1. a rearranged form of fluorinated rutile TiO2(110), with terminal F and bridging F, after replacing 2.6 O per nm² by 2 F each, 1.15 nm² cell: r2SCAN+rVV10 (remark: a rebuilt layer, which a real surface needn't reach; from a provisional projection; sensitive to the slab's thickness) mean ICOHP of the intact back bonds to F, O before the modification (lifted surface Ti bonded to 1 F of the added atoms) -4.45 eV, mean ICOHP of the intact back bonds to F, O after the modification (lifted surface Ti bonded to 1 F of the added atoms) -4.41 eV